Calculated properties

## the reaction Ir(C2H4)2(acac)* → Ir(CH3C(O)CC(CH3)O)(C2H4)2* + H* on Ir(111) precovered with 2.5 acac per nm², 1.61 nm² cell, acac: acetylacetonate
harmonic transition-state theory on optB88-vdW//rev-vdW-DF2 results
remark: the same calculation in rev-vdW-DF2 missed its lab check on clean surfaces' barriers; the barrier may be far too high, as the path may not begin at the reactant's lowest pose; any barrier to entering the layer is left out; may be too fast, as any rise to the separated fragments isn't counted
log10(reaction probability per collision from the gas) at 300 °C, site blocking by the layer ignored: -10.9

## zinc-blende GaAs (F-43m), Cu on Ga's site next to N on As's site, charge -2, atom: Cu with 1 N at 2.10 Å and 3 As at 2.46 to 2.47 Å, part of the defect
PBEsol ΔSCF on r2SCAN geometries results
remark: such values missed their lab check, which had only other elements; one k-point can split like atoms by about 0.3 eV
Cu 2p core-level shift with respect to Cu_Ga in the -2 charge state: -0.30 eV

## amorphous indium gallium zinc oxide with an atomic ratio of In:Ga:Zn = 1:4:1, Ga atom (neighbours O at 1.84, 1.86 and 1.94 Å; H at 1.58 Å; nearest metal Ga at 3.09 Å; 1.58 Å from the defect) at an O vacancy holding one H (charge +1; as H on metal; the missing O was bonded to 2 Ga and 1 Zn; nearest metals Ga at 1.7 Å, Ga at 2.2 Å, Zn at 2.7 Å, Ga at 2.9 Å and Ga at 3.5 Å)
HSE06 ΔSCF on r2SCAN geometries results
remark: not checked against measurements; a learned potential made the glass; without the cell's charged background, about 0.2 eV higher per unit of positive charge
ΔBE(Ga 2p) relative to the Ga mean in the defect-free film: 0.13 eV

## alpha-Al₂O₃, Pt substitutional on Al, charge +2, spin 1/2, about C1 symmetry, nucleus: O with 3 Al at 1.89 to 2.18 Å and 1 Pt at 1.90 Å, 1.9 Å from the atom with the most spin
DFT-HSE06 results
¹⁷O hyperfine coupling (A_xx + A_yy + A_zz)/3: -30.5 MHz
¹⁷O dipolar hyperfine coupling T (A∥ = a_iso + 2T): -57.3 MHz
oxygen-17 quadrupole coupling constant (QCC): 6.11 MHz
quadrupolar asymmetry parameter η_Q: 0.35
net spin within the atom's Voronoi cell: 0.338 electrons
s contribution to the site's PAW-sphere spin magnetisation: 0.006 electrons

## SiH2Cl adsorbed on Si-terminated NbSi2(10-12) precovered with 16.3 F per nm², 1.53 nm² cell
rev-vdW-DF2 results
remark: the surface itself rearranges; the layer rearranges into a higher form than its reference, and a lower one may exist; the layer has a lower arrangement that the search missed; may include a further rebuilding of the surface
shortest Si(adsorbate)–Si(surface) bond length: 2.40 Å
Si–H bond length in the adsorbate: 1.49 Å
Si–Cl bond length in the adsorbate: 2.06 Å

## amorphous In-Ga oxide (In:Ga = 1:5), O atom (bonded to 1 In and 2 Ga; 3.82 Å from the defect) at an O vacancy holding one H (charge -1; as H on metal; the missing O was bonded to 1 In and 2 Ga; nearest metals Ga at 1.3 Å, Ga at 1.8 Å, In at 2.4 Å, Ga at 3.1 Å and Ga at 3.6 Å)
HSE06 on r2SCAN geometries results
remark: such values missed their lab check; a learned potential made the glass; the structure isn't a minimum in HSE06; it may ionize in a larger cell; metals trap two of the electrons, and in HSE06 such forms are almost never as stable as charge +1
¹⁷O quadrupolar coupling constant C_Q: 5.93 MHz

## hydroxylated monoclinic HfO₂(1̄11) slab carrying 2.3 terminal OH groups, 2.3 bridging OH groups and 2.3 H₂O molecules per square nanometer of surface, O atom (bonded to C, and to Hf of the surface) of intact adsorbed Mo(CO)6, coverage 0.76 × 10¹⁴ cm⁻²
r2SCAN on r2SCAN+rVV10 geometries results
Bader effective charge of oxygen in the ground state: -1.19 e
Bader charge on core-ionised O, counting the hole's positive charge: -0.73 e
core-hole-induced increase in the adsorbate's Bader electron count (overestimates CT): 0.07

## second transition state (TS2) for breaking the Si-N bond of the Si3N4 model cluster Si(NH₂)₃-NH₂ with H₃PO₄ in water, no further explicit waters, etchant at 1 mol/L, associative path; at this point: Si-N breaks
ωB97M-V/SMD//B3LYP-D4 results
Wiberg bond index of the Si–N bond to the leaving group: 0.05
charge of the central Si in Knizia's intrinsic atomic orbital scheme: 1.83 e
IAO charge q(N) of the leaving atom: -0.88 e

## α-cristobalite SiO₂(101) with 4.9 F per nm², after adding 4.9 HF per nm², recoil ejection of HF from the surface, E_recoil = 1.106 eV applied to HF as a whole along the outward surface normal, no covalent bond to the surface, F 1.21 Å below the topmost atom, 1.63 nm² surface cell, 0 K, one trajectory
r2SCAN molecular dynamics results
remark: may be off, as the trajectory didn't conserve energy well
mag. moment on the HF (atomic spheres, 154.3 fs): 0.00 μB

## amorphous Ga₂O₃, O atom (bonded to 3 Ga; 3.89 Å from the defect) at interstitial H (charge -1; as H on metal; nearest metals Ga at 1.7 Å, Ga at 1.9 Å, Ga at 2.8 Å, Ga at 3.2 Å and Ga at 3.3 Å)
DFT-r2SCAN results
remark: such values missed their lab check; a learned potential made the glass; usually not the lowest form at this charge
¹⁷O quadrupolar coupling constant C_Q: 4.28 MHz
η_Q: 0.11

## diffusion of the pair of substitutional Mn and a vacancy on Al sites along the Σ3 (112)[1-10] symmetric tilt grain boundary in L12 Al3Sc
DFT-r2SCAN results
remark: not checked against measurements
migration energy along [11̄0]: 1.45 eV
migration energy along [111̄]: 1.06 eV
excess migration barrier over bulk for the easiest direction: -0.13 eV
migration barrier in the easiest direction minus the bulk's, plus the segregation energy: -0.70 eV

## Si-Si scission by OH⁻(aq) (Si model cluster: Si(OH)₃-SiH(SiH₃)₂), associative pathway, 3 additional explicit waters, etchant concentration 1 mol/L
r2SCAN-D4/SMD//B3LYP-D4 results
remark: this method missed its lab check
Gibbs energy change ΔG for forming the prereaction complex from the separated reactants at 25 °C: -23.9 kJ mol⁻¹
ΔG at 25 °C from the separated reactants to the first transition state (Si–O bond formation with hydrogen transfer): 31.2 kJ mol⁻¹
free energy of intermediate 1 (adduct) at 25 °C with respect to the separated reactants: 6.9 kJ mol⁻¹
ΔG(separated reactants → Int2) at 25 °C, with the bond cleaved and a new substituent on the central atom: -44.8 kJ mol⁻¹
Gibbs free energy of TS3 (H transfer) relative to the separated reactants at 25 °C: -43.0 kJ mol⁻¹
product-complex free energy at 25 °C, referenced to the free reactants: -104.6 kJ mol⁻¹